ordered In$_{0.5}$Al$_{0.5}$Bi (space group P3m1) by DFT-r2SCAN => E$_f$ 0.00 eV/atom
MnHgSi (space group F$\bar{4}$3m) by SevenNet-l3i5 (machine-learned potential) (remark: not the ground state) => E$_f$ 0.43 eV/atom
ordered Hg$_{0.25}$Zn$_{0.75}$Se$_{0.5}$Te$_{0.5}$ (space group Pm) by DFT-PBEsol => E$_f$ -0.42 eV/atom
TaSiC$_2$ (space group P6$_3$mc) by DFT-PBEsol => E$_f$ 0.12 eV/atom
ordered W$_{0.5}$Mo$_{0.5}$S$_{1.5}$Se$_{0.5}$ (space group P3m1) by r2SCAN+rVV10 (remark: doubtful: it includes the strain energy of another functional's geometry) => E$_f$ -0.92 eV/atom
Al4TeSe2S (space group P31m) by MACE-MPA-0+D3(BJ) (machine-learned potential) => E$_f$ -0.62 eV/atom
TaNbO5 (space group Imma) by DFT-PBE => E$_f$ -2.77 eV/atom
LaBiAl2O6 (space group P42/mcm) by DFT-PBE => E$_f$ -2.68 eV/atom
VTaC$_2$ (space group P4/mmm) by DFT-PBEsol => E$_f$ -0.54 eV/atom
Ru$_5$Nb$_3$WTi (space group Pm) by DFT-r2SCAN => E$_f$ -0.32 eV/atom
Ga$_2$CaSb$_2$ (space group R$\bar{3}$m) by DFT-PBE => E$_f$ -0.44 eV/atom
Sr2NbTiO6 (space group P4/mmm) by DFT-r2SCAN (remark: doubtful: it includes the strain energy of another functional's geometry) => E$_f$ -3.34 eV/atom
SnHfSi$_2$O$_8$ (space group I$\bar{4}$m2) by DFT-PBE (remark: doubtful: it includes the strain energy of another functional's geometry) => E$_f$ -2.57 eV/atom
B2NP (space group P-3m1) by DFT-PBEsol => E$_f$ 1.00 eV/atom
TiSc$_3$N$_4$ (space group Pm$\bar{3}$m) by DFT-r2SCAN => E$_f$ -2.12 eV/atom
Sc2SSeTe (space group R3m, rhombohedral) by PBE+D3(BJ) => E$_f$ -1.60 eV/atom
BiAuH$_4$ (space group Cmmm) by vdW-DF-cx (remark: doubtful: it includes the strain energy of another functional's geometry) => E$_f$ 0.47 eV/atom
PbGePBi (space group R3m) by DFT-r2SCAN (remark: doubtful: it includes the strain energy of another functional's geometry) => E$_f$ 0.37 eV/atom
CoPdGeSi (space group Pm) by PET-OMat-S (machine-learned potential) => E$_f$ -0.42 eV/atom
Pb$_2$OFCl (space group Cmme) by MS2 (remark: doubtful: it includes the strain energy of another functional's geometry) => E$_f$ -1.51 eV/atom
TiVSi4 (space group Amm2) by DFT-PBEsol => E$_f$ -0.52 eV/atom
InAgCs$_4$H$_8$ (space group Cmmm) by DFT-PBE => E$_f$ 0.05 eV/atom
NbAlO$_4$ (space group P$\bar{4}$m2) by MS2 => E$_f$ -2.70 eV/atom
NbInPb$_2$O$_6$ (space group Amm2) by DFT-r2SCAN => E$_f$ -2.00 eV/atom
ZrNbCu2 (space group Amm2) by DFT-r2SCAN => E$_f$ 0.03 eV/atom
PbNbSr$_2$O$_6$ (space group P4/mmm) by LAK (remark: doubtful: it includes the strain energy of another functional's geometry) => E$_f$ -2.50 eV/atom
Ti5VO10 (space group Amm2) by DFT-r2SCAN => E$_f$ -3.16 eV/atom
HfMnCu$_2$S$_4$ (space group I$\bar{4}$2m) by DFT-PBE (remark: not the ground state) => E$_f$ -0.78 eV/atom
GaInNSb (space group Pm) by PET-OMat-S (machine-learned potential) => E$_f$ 0.08 eV/atom
LaIn3 (space group Pm-3m) by SCAN (remark: doubtful: it includes the strain energy of another functional's geometry) => E$_f$ -0.65 eV/atom; vs measured: formation enthalpy = -209 kJ/mol, or -0.542 eV/atom (AuCu3 type, 298 K, calorimetry)
SiSbI (space group P3m1) by MACE-MPA-0 (machine-learned potential) (remark: doubtful: it includes the strain energy of another functional's geometry) => E$_f$ 0.12 eV/atom
ordered In$_{0.75}$Ga$_{0.25}$P (space group I$\bar{4}$3m) by DFT (LDA) => E$_f$ 0.14 eV/atom